Formula  Space group  Method  Distance to the next conduction band [eV]  Hole mass [m_e]  Hole density of states mass [m_e]  Effective density of valence states at 300 K [per cm³]  Distance to the next valence band [eV]
BaLaMgSbO6  F-43m  r2SCAN  0.00  1.9  6.6  4.3e+20  0.00
CaCeGeO5  C2/c  r2SCAN  0.00  2.5  4.7  2.5e+20  0.13
CeScO3Cl  C2/m  r2SCAN  0.00  2.1  3.9  2e+20  0.00
CeCd(AsO4)2  I-4m2  r2SCAN  0.00  3.7  9.9  7.8e+20  0.03
LaIn(PO4)2  P-3  r2SCAN  0.03  2.7  5.4  3.2e+20  0.00
orthorhombic LaP5O14  -  r2SCAN  0.00  25  10  8.5e+20  0.00
K2DyNpO6  Fm-3m  r2SCAN  0.80  2.4  23  2.8e+21  0.00